Computed values

| crystal | symmetry | method | remark | ΔE_mix vs. R3m InGaSbBi and R3m InGaAsBi [meV atom⁻¹] |
|---|---|---|---|---|
| In4Ga4SbAs3Bi4 | R3m | PBE+D3 | doubtful: it includes the strain energy of another functional's geometry | -2.074 |